First-principles data

With MS-PBEl, we obtain for FeIrRhGe (space group F-43m) a ΔEf of -0.24 eV per atom.

Calculations on Ag2BeSe2SnTe2 (space group C2) with MACE-MPA-0 (machine-learned potential) yield a ΔEf of -0.30 eV per atom.

Calculations on Co2FeNPt (space group P4/mmm) with hybrid DFT (HSE06) yield a ΔEf of -0.28 eV per atom.

With DFT-PBEsol, we obtain for LaOsH6 (space group R-3m) a ΔEf of -0.27 eV per atom.

With TPSS, we obtain for BrHN2Sr4 (space group R-3m) a ΔEf of -1.03 eV per atom.

Calculations on AgCd2Pt (space group P4/mmm) with WC yield a ΔEf of -0.24 eV per atom.

Calculations on MoAu (space group Cmme) with vdW-DF3-opt1 yield a ΔEf of 0.15 eV per atom.

With OFR2, we obtain for NaScTe2 (space group R-3m) a ΔEf of -1.30 eV per atom.